Computed values

When Ag3P11 (Cm) is calculated with derived from our DFT code (r²SCAN) and from the RPA on the volume (on r²SCAN's orbitals), the RPA-induced shrinkage is 0.9 %. When Ag6Al (#12) is calculated with derived from our DFT code (r²SCAN) and from the RPA on the volume (on r²SCAN's orbitals), the RPA-induced shrinkage is 0.8 %. We ran derived from our DFT code (r²SCAN) and from the RPA on the volume (on r²SCAN's orbitals) on SrAg2GeS4 (Ama2) and found that its RPA-induced shrinkage is 2.0 %. We ran derived from our DFT code (r²SCAN) and from the RPA on the volume (on r²SCAN's orbitals) on CaAg4Ga2 (#136) and found that its RPA-induced shrinkage is 0.8 %. When beta-Ag2Te (P21/c) is calculated with derived from VASP (r²SCAN) and from the RPA on the volume (on r²SCAN's orbitals), the RPA-induced shrinkage is 2.7 %. When CaAg4Al2 (#139) is calculated with derived from our DFT code (r²SCAN) and from the RPA on the volume (on r²SCAN's orbitals), the RPA-induced shrinkage is -0.5 %. When K5AgI4 (#87) is calculated with derived from our DFT code (r²SCAN) and from the RPA on the volume (on r²SCAN's orbitals), the RPA-induced shrinkage is 3.1 %. We ran derived from our DFT code (r²SCAN) and from the RPA on the volume (on r²SCAN's orbitals) on Li2SiO3 (#36) and found that its RPA-induced shrinkage is -0.3 %. When argyrodite Li6O(PO4)Cl is calculated with derived from our DFT code (r²SCAN) and from the RPA on the volume (on r²SCAN's orbitals), the RPA-induced shrinkage is 0.6 %. We ran derived from ABINIT (r²SCAN) and from the RPA on the volume (on r²SCAN's orbitals) on Li3Rh2Sn3 (#160) and found that its RPA-induced shrinkage is 2.0 %. When cubic K3Sb is calculated with derived from our DFT code (r²SCAN) and from the RPA on the volume (on r²SCAN's orbitals), the RPA-induced shrinkage is 2.3 %. When Li3BN2 (P42/mnm) is calculated with derived from our DFT code (r²SCAN) and from the RPA on the volume (on r²SCAN's orbitals), the RPA-induced shrinkage is 0.2 %. We ran derived from our DFT code (r²SCAN) and from the RPA on the volume (on r²SCAN's orbitals) on MgHgTe2 (I-42d) and found that its RPA-induced shrinkage is 1.9 %.